Calculated properties

At the DD-r2SCANH level, C$_{6}$H$_{11}$NO$_{5}$ (P1) (under uniaxial strain of +1% in the [010] direction) shows a calculated band-gap energy of 9.21 eV.
According to HSE06 hybrid DFT, Sn$_{4}$Si$_{9}$C (Cm) (under uniaxial strain of +1.6% in the [001] direction) has a strain energy per atom of 2.697 meV atom⁻¹ and a σ (uniaxial, tension positive) of 2.546 GPa.
At the WC level, GaSrBa$_{2}$O (P4/mmm) shows a calculated band-gap energy of 0.00 eV.
According to GAM, CrMo$_{2}$W$_{2}$N$_{5}$ (P3m1) (under uniaxial strain of +1.5% in the [0001] direction) has a near-Fermi-level density of states (DOS, window half-width ≈ 0.2 eV) of 0.732 states/eV per atom, a strain energy per atom of 3.654 meV atom⁻¹ and a σ (uniaxial, tension positive) of 8.112 GPa.
At the N12 level, InGa4N2As3 (R3m) (+2.4% uniaxial strain along [11-20], other dimensions held) shows a strain energy per atom of 2.357 meV atom⁻¹ and a σ (uniaxial, tension positive) of 2.003 GPa.
At the PBEsol+DMFT level, CuPt$_{6}$Fe (P4/mmm) shows a long-time d-shell moment in the paramagnet (maximum over sites) of 2.888 Bohr magnetons and a max. d-shell μ$_{inst}$ of 3.041 Bohr magnetons.
According to optB88-vdW, Cs2RbIrF6 (I4/m) has a calculated minimum vertical band gap of 2.507 eV.
According to r2SCAN meta-GGA, TlInSe (C2/m) (+1.5% biaxial strain in the (001) plane) has a near-Fermi-level density of states (DOS, window half-width ≈ 0.2 eV) of 0.151 states/eV per atom.
According to SevenNet-0 (machine-learned potential), InCuHf (P$\bar{6}$2m) (remark: doubtful: it relaxed to a cell whose proportions differ from the given one's by over 8%) has an average volume per atom of 18.2 Å3/atom.
At the vdW-DF-C09 level, CuInSe2 (C2/m) (remark: doubtful: it includes the strain energy of another functional's geometry) shows a formation enthalpy of -0.27 eV atom⁻¹. Experimentally, CuInSe2 (I-42d) has a formation enthalpy of -200 kJ/mol.
At the vdW-DF-cx level, Ni$_{2}$PtCoSi$_{5}$ (P3m1) (remark: doubtful: it includes the strain energy of another functional's geometry) shows a formation enthalpy of -0.39 eV atom⁻¹.
At the MACE-MPA-0 (machine-learned potential) level, Y$_{3}$Ba$_{7}$S$_{2}$ (Cmmm) (remark: without LO-TO splitting) shows a top zone-centre optical mode of 207 cm⁻¹.